Task: estimate the vdW-DF-cx result for a sheet of AuBr (P42/ncm) (1 layer) (remark: doubtful).
Answer: mh* (harmonic average over directions) 0.535 m₀

Task: estimate the rev-vdW-DF2 result for GaAlCs₂S₄ (C2, no. 5).
Answer: mh* (harmonic average over directions) 2.067 m₀

Q: What does LDA give for Ge₂COS (Cc, no. 9)?
A: The mh* (harmonic average over directions) is 1.664 m₀.

Q: What does r2SCAN give for ZrTi3Co4Sb4 (P-43m)?
A: The mh* (harmonic average over directions) is 1.225 m₀ and the mixing energy relative to TiCoSb and ZrCoSb in the F4̄3m structure is 15.28 meV atom⁻¹.